| compound | symmetry | functional | remark | result |
|---|---|---|---|---|
| ordered Ba0.8Sr0.2O | I4/m | MACE-MPA-0 (machine-learned potential) | - | single-crystal elastic constant C44 35.02 GPa; ν (Hill average) 0.265; longitudinal wave speed c_L in a polycrystal 4.503 km s⁻¹; polycrystalline shear wave velocity 2.547 km s⁻¹; θ_D from the mean sound velocity 305.7 K |
| ordered Si0.5Sn0.5 | P6_3mc | MACE-MPA-0 (machine-learned potential) | - | single-crystal elastic constant C44 25.17 GPa; ν (Hill average) 0.322; empirically estimated Vickers hardness 4.038 GPa; longitudinal wave speed c_L in a polycrystal 4.783 km s⁻¹; polycrystalline shear wave velocity 2.451 km s⁻¹; θ_D from the mean sound velocity 271.2 K |
| VHfTi2N4 | R3m | PET-OMat-S (machine-learned potential) | - | single-crystal elastic constant C44 171.1 GPa; ν (Hill average) 0.257; longitudinal wave speed c_L in a polycrystal 7.478 km s⁻¹; polycrystalline shear wave velocity 4.278 km s⁻¹; θ_D from the mean sound velocity 657.7 K |
| WMnP2 | P6_3/mmc | SevenNet-0 (machine-learned potential) | - | single-crystal elastic constant C44 107.1 GPa; ν (Hill average) 0.408; longitudinal wave speed c_L in a polycrystal 4.841 km s⁻¹; polycrystalline shear wave velocity 1.906 km s⁻¹; θ_D from the mean sound velocity 273.5 K |
| Rh2MoTaTi2 | P4mm | PET-OMat-S (machine-learned potential) | - | single-crystal elastic constant C44 39.62 GPa; ν (Hill average) 0.388; longitudinal wave speed c_L in a polycrystal 4.703 km s⁻¹; polycrystalline shear wave velocity 2.016 km s⁻¹; θ_D from the mean sound velocity 270.2 K |
| Al6RhIrW4 | P-3m1 | PET-OMAD-S (machine-learned potential) | - | single-crystal elastic constant C44 119.3 GPa; ν (Hill average) 0.235; longitudinal wave speed c_L in a polycrystal 5.823 km s⁻¹; polycrystalline shear wave velocity 3.425 km s⁻¹; θ_D from the mean sound velocity 466.1 K |
| Si7Ge2Sn5 | R3m | PET-OMat-S (machine-learned potential) | - | single-crystal elastic constant C44 32.69 GPa; ν (Hill average) 0.233; empirically estimated Vickers hardness 5.500 GPa; longitudinal wave speed c_L in a polycrystal 4.965 km s⁻¹; polycrystalline shear wave velocity 2.930 km s⁻¹; θ_D from the mean sound velocity 325.6 K |
| Sn2Ru | P4/mmm | MACE-MPA-0 (machine-learned potential) | - | single-crystal elastic constant C44 12.22 GPa; ν (Hill average) 0.373; longitudinal wave speed c_L in a polycrystal 3.766 km s⁻¹; polycrystalline shear wave velocity 1.692 km s⁻¹; θ_D from the mean sound velocity 206.1 K |
| Sc5C3N | P6_3mc | DFT (PBEsol) | - | single-crystal elastic constant C44 36.72 GPa; ν (Hill average) 0.374; longitudinal wave speed c_L in a polycrystal 7.165 km s⁻¹; polycrystalline shear wave velocity 3.212 km s⁻¹; θ_D from the mean sound velocity 435.0 K |
| GaPt6Ta | P4/mmm | PET-OMat-S (machine-learned potential) | - | single-crystal elastic constant C44 86.41 GPa; ν (Hill average) 0.342; longitudinal wave speed c_L in a polycrystal 4.192 km s⁻¹; polycrystalline shear wave velocity 2.053 km s⁻¹; θ_D from the mean sound velocity 274.2 K |
| GaCoMg | P4/nmm | PET-OMat-S (machine-learned potential) | - | single-crystal elastic constant C44 15.12 GPa; ν (Hill average) 0.323; longitudinal wave speed c_L in a polycrystal 4.640 km s⁻¹; polycrystalline shear wave velocity 2.375 km s⁻¹; θ_D from the mean sound velocity 314.5 K |
| lanthanum orthotantalate | I4_1/amd | MACE-MPA-0 (machine-learned potential) | - | single-crystal elastic constant C44 28.13 GPa; ν (Hill average) 0.355; longitudinal wave speed c_L in a polycrystal 5.017 km s⁻¹; polycrystalline shear wave velocity 2.375 km s⁻¹; θ_D from the mean sound velocity 310.6 K |
| Ni3Pt2Fe3 | P-4m2 | EAM (force field) | - | single-crystal elastic constant C44 98.92 GPa; ν (Hill average) 0.383; longitudinal wave speed c_L in a polycrystal 4.333 km s⁻¹; polycrystalline shear wave velocity 1.886 km s⁻¹; θ_D from the mean sound velocity 279.7 K |
| V4Co4Zn3Cu | I4mm | SevenNet-0 (machine-learned potential) | - | single-crystal elastic constant C44 37.04 GPa; ν (Hill average) 0.394; longitudinal wave speed c_L in a polycrystal 5.412 km s⁻¹; polycrystalline shear wave velocity 2.262 km s⁻¹; θ_D from the mean sound velocity 327.9 K |
| Rh2AgCu3 | P4/mmm | PET-OMat-S (machine-learned potential) | - | single-crystal elastic constant C44 81.52 GPa; ν (Hill average) 0.355; longitudinal wave speed c_L in a polycrystal 4.604 km s⁻¹; polycrystalline shear wave velocity 2.180 km s⁻¹; θ_D from the mean sound velocity 305.6 K |
| CoReSi | P-62m | MACE-MPA-0 (machine-learned potential) | - | single-crystal elastic constant C44 143.3 GPa; ν (Hill average) 0.306; longitudinal wave speed c_L in a polycrystal 5.647 km s⁻¹; polycrystalline shear wave velocity 2.985 km s⁻¹; θ_D from the mean sound velocity 433.2 K |
| BiSc3O6 | R-3 | MACE-MPA-0 (machine-learned potential) | - | single-crystal elastic constant C44 45.80 GPa; ν (Hill average) 0.292; longitudinal wave speed c_L in a polycrystal 6.342 km s⁻¹; polycrystalline shear wave velocity 3.438 km s⁻¹; θ_D from the mean sound velocity 472.5 K |
| Cu7Nb | Fm-3m | DFT (PBEsol) | - | single-crystal elastic constant C44 87.95 GPa; maximum local spin moment 0.827 μB; ν (Hill average) 0.338; longitudinal wave speed c_L in a polycrystal 5.144 km s⁻¹; polycrystalline shear wave velocity 2.548 km s⁻¹; θ_D from the mean sound velocity 367.6 K |
| Zn7S3Te4 | R3m | Stillinger-Weber (force field) | - | single-crystal elastic constant C44 26.04 GPa; ν (Hill average) 0.336; longitudinal wave speed c_L in a polycrystal 5.188 km s⁻¹; polycrystalline shear wave velocity 2.581 km s⁻¹; θ_D from the mean sound velocity 296.1 K |
| Cu9ScY2 | R-3m | SevenNet-0 (machine-learned potential) | - | single-crystal elastic constant C44 21.77 GPa; ν (Hill average) 0.388; longitudinal wave speed c_L in a polycrystal 4.365 km s⁻¹; polycrystalline shear wave velocity 1.867 km s⁻¹; θ_D from the mean sound velocity 251.8 K |
| Hf4InC3 | P63/mmc | MACE-MPA-0 (machine-learned potential) | - | single-crystal elastic constant C44 105.6 GPa; ν (Hill average) 0.230; longitudinal wave speed c_L in a polycrystal 5.413 km s⁻¹; polycrystalline shear wave velocity 3.204 km s⁻¹; θ_D from the mean sound velocity 427.1 K |
| VTa2TiC3 | R3m | PET-OMat-S (machine-learned potential) | - | single-crystal elastic constant C44 52.25 GPa; ν (Hill average) 0.310; longitudinal wave speed c_L in a polycrystal 5.915 km s⁻¹; polycrystalline shear wave velocity 3.101 km s⁻¹; θ_D from the mean sound velocity 455.2 K |
| TaSrB4 | P6/mmm | MACE-MPA-0 (machine-learned potential) | - | single-crystal elastic constant C44 151.6 GPa; ν (Hill average) 0.172; longitudinal wave speed c_L in a polycrystal 6.937 km s⁻¹; polycrystalline shear wave velocity 4.368 km s⁻¹; θ_D from the mean sound velocity 649.5 K |
| Fe3Co3Pd2 | P4mm | MACE-MPA-0 (machine-learned potential) | - | single-crystal elastic constant C44 101.2 GPa; ν (Hill average) 0.324; longitudinal wave speed c_L in a polycrystal 5.312 km s⁻¹; polycrystalline shear wave velocity 2.710 km s⁻¹; θ_D from the mean sound velocity 387.3 K |
| MnGe4Te5 | I4 | DFT (PBEsol) | not the ground state | single-crystal elastic constant C44 17.07 GPa; maximum local spin moment 4.281 μB; ν (Hill average) 0.231; longitudinal wave speed c_L in a polycrystal 3.811 km s⁻¹; polycrystalline shear wave velocity 2.253 km s⁻¹; θ_D from the mean sound velocity 253.5 K |
| Hg2GeSiP4 | I-4 | PET-OMAD-S+D3(BJ) (machine-learned potential) | - | single-crystal elastic constant C44 49.18 GPa; ν (Hill average) 0.312; longitudinal wave speed c_L in a polycrystal 4.665 km s⁻¹; polycrystalline shear wave velocity 2.438 km s⁻¹; θ_D from the mean sound velocity 295.0 K |
| Al4Mo | I4/m | PET-MAD-S 1.6 (machine-learned potential) | doubtful: the cell is unstable against strain in DFT | single-crystal elastic constant C44 104.4 GPa; ν (Hill average) 0.202; longitudinal wave speed c_L in a polycrystal 7.287 km s⁻¹; polycrystalline shear wave velocity 4.455 km s⁻¹; θ_D from the mean sound velocity 593.9 K |
| Al5CuPtAg | P4mm | PET-OMat-S (machine-learned potential) | - | single-crystal elastic constant C44 12.40 GPa; ν (Hill average) 0.398; longitudinal wave speed c_L in a polycrystal 4.389 km s⁻¹; polycrystalline shear wave velocity 1.807 km s⁻¹; θ_D from the mean sound velocity 245.0 K |
| Ni2RhMo | P4/mmm | PET-OMat-S (machine-learned potential) | - | single-crystal elastic constant C44 137.2 GPa; ν (Hill average) 0.324; longitudinal wave speed c_L in a polycrystal 5.894 km s⁻¹; polycrystalline shear wave velocity 3.010 km s⁻¹; θ_D from the mean sound velocity 429.6 K |
| Rh2HfP2 | P-3m1 | PET-OMat-S (machine-learned potential) | - | single-crystal elastic constant C44 83.06 GPa; ν (Hill average) 0.340; longitudinal wave speed c_L in a polycrystal 5.292 km s⁻¹; polycrystalline shear wave velocity 2.607 km s⁻¹; θ_D from the mean sound velocity 347.8 K |
| Ga3Al3As2Sb4 | P3m1 | PET-OMAD-S (machine-learned potential) | - | single-crystal elastic constant C44 24.99 GPa; ν (Hill average) 0.271; empirically estimated Vickers hardness 4.369 GPa; longitudinal wave speed c_L in a polycrystal 4.392 km s⁻¹; polycrystalline shear wave velocity 2.462 km s⁻¹; θ_D from the mean sound velocity 272.4 K |
| Ga2Y2Ge2N | I4/mmm | PET-OMAD-S (machine-learned potential) | - | single-crystal elastic constant C44 37.43 GPa; ν (Hill average) 0.263; longitudinal wave speed c_L in a polycrystal 4.930 km s⁻¹; polycrystalline shear wave velocity 2.796 km s⁻¹; θ_D from the mean sound velocity 352.1 K |